Computed values

Crystal & Space group & System & measured & Theory & Calculated electronic band gap [eV] \\
\hline
tetragonal BaO2 & I4/mmm & - & - & HSE06 & 3.8 \\
Mg5Sc3 & I4/mmm & - & - & r2SCAN & 0.0 \\
sodium tin tribromide & Cmc2$_{1}$, No. 36 & 2D slab, 1 ML & - & LDA & 2.3 \\
NbV4Mn5 & P4/mmm & (101) surface, 8.5 Å film & - & r²SCAN+rVV10 & 0.0 \\
Pd$_{6}$AuSb$_{2}$ & C2/m, No. 12 & (010)-oriented surface, 4.1 Å thin film & - & HSE06 & 0.0 \\
Y3PtIn3Sn2 & - & (10-10) film, about 13 Å thick (on the ordered crystal's own axes), with Si for the outermost Sn & - & HSE12s+SOC & 0.0 \\
orthorhombic silicon diarsenide & - & 2D slab, 1 ML & - & GW (G0W0 from r²SCAN) & 2.6 \\
Y$_{3}$Ga$_{2}$SnGe & Cm, No. 8 & - & - & WC & 0.0 \\
Nb$_{8}$V$_{2}$Mo & C2/m, No. 12 & (110)-oriented surface, 8.7 Å thin film & - & PBEsol & 0.0 \\
IrB2 & Pmmn & (001) surface, 8.0 Å film & - & MS-PBEl & 0.0 \\
CdSn$_{2}$S$_{3}$ & Imm2, No. 44 & 2D slab, 1 ML & - & HSE06 & 1.7 \\
Hf$_{5}$RhSb$_{2}$ & I4/mcm, No. 140 & (101)-oriented surface, 9.8 Å thin film & - & HSE06 & 0.0 \\
Ta$_{3}$Mo$_{2}$Rh & Cmmm, No. 65 & (010)-oriented surface, 6.7 Å thin film & - & vdW-DF-cx & 0.0 \\
La$_{3}$V$_{2}$N$_{6}$ & I4/mmm, No. 139 & - & - & HSEsol & 0.0 \\
MnFeAl$_{2}$ & - & slab model of the (110) surface, thickness ≈ 8 Å & - & BEEF-vdW & 0.0 \\
Sr$_{3}$Au$_{2}$Ga$_{4}$ & C2/m, No. 12 & - & - & PBEsol & 0.0 \\
Ti$_{2}$HgBr$_{4}$ & C2/m, No. 12 & (010)-oriented surface, 3.4 Å thin film & - & HISS & 2.0 \\
SnZnTe$_{2}$ & P6$_{3}$mc, No. 186 & 2D slab, 1 ML & - & HISS & 1.7 \\
Pt$_{5}$AgZn$_{6}$ & Cmmm, No. 65 & (010)-oriented surface, 6.0 Å thin film & - & HSE06 & 0.0 \\
Cu2GeTe3 & Cm & - & - & BEEF-vdW & 0.0 \\
Mg2HgS3 & Fdd2 & (010) surface, 12.1 Å film & - & HSE06 & 3.1 \\
Mg$_{2}$PdBi & P4/mmm, No. 123 & (110)-oriented surface, 7.0 Å thin film & - & LDA & 0.0 \\
SnSiO$_{4}$ & P6$_{3}$mc, No. 186 & - & - & HSE06 & 5.0 \\
La$_{3}$Li$_{3}$Bi$_{4}$ & I$\bar{4}$3d, No. 220 & - & - & PBEsol & 0.4 \\
Au3Sb2 & Pbam & - & - & r²SCAN+SOC & 0.0 \\
KTlO & C2/m, No. 12 & (010)-oriented surface, 7.2 Å thin film & - & PBEsol & 1.4 \\
PdAu$_{4}$Ag$_{3}$ & I4/mmm, No. 139 & (100)-oriented surface, 8.1 Å thin film & - & HSE06 & 0.0 \\
TeSe & P2$_{1}$2$_{1}$2$_{1}$, No. 19 & (010)-oriented surface, 6.6 Å thin film & bulk Se0.5Te0.5 (alloy, P3121): optical gap 0.75 eV (approximate, nominal composition, optical absorption) & HSEsol & 1.0 \\
aluminium & R$\bar{3}$m, No. 166 & (10$\bar{1}$1)-oriented surface, 12.2 Å thin film & bulk Al (Fm-3m): band gap 0 eV (a metal, no gap) & HISS & 0.0 \\
Ir5Pt & Cmmm & (100) surface, 3.8 Å film & - & HSE06 & 0.0 \\
sodium zinc arsenate & I$\bar{4}$, No. 82 & - & - & HSEsol & 4.8 \\
In$_{3}$Al$_{2}$N$_{3}$P$_{2}$ & Cm, No. 8 & (010)-oriented surface, 3.6 Å thin film & - & r2SCAN & 2.2 \\